Simulation summary

HSE06+D3 predicts that monoclinic Ge5Te6 in Pm has a magnetic moment of 0.00 μ_B/atom. r2SCAN predicts that monoclinic Sc6Sb5S in C2/m has a magnetic moment of 0.00 μ_B/atom. r2SCAN predicts that Na5Pd2Tl5 in R-3m has a magnetic moment of 0.00 μ_B/atom. r2SCAN predicts that cubic Ba2YMoO6 in Fm-3m has a magnetic moment of 0.10 μ_B/atom. r2SCAN+rVV10 predicts that orthorhombic CuPtSbS3 in P212121 has a magnetic moment of 0.00 μ_B/atom. HSE06 predicts that Ga2GeS in I-42d has a magnetic moment of 0.00 μ_B/atom. r2SCAN predicts that orthorhombic ZrTi2C in Cmmm has a magnetic moment of 0.00 μ_B/atom. r2SCAN predicts that trigonal NaLiZnSe2 in P3m1 has a magnetic moment of 0.00 μ_B/atom.